Computed values

1. cubic ordered AlSb0.125As0.875 [#216], Sb-site Ge (Ge_Sb), ordered alloy: DD-RSH-CAM distance from the Ge atom to its nearest neighbour, Al (charge 0) 2.43 Å, displacement of the Ge atom from the lattice site (charge 0) 0.07 Å, distance from the Ge atom to its nearest neighbour, Al (charge -1) 2.41 Å, displacement of the Ge atom from the lattice site (charge -1) 0.01 Å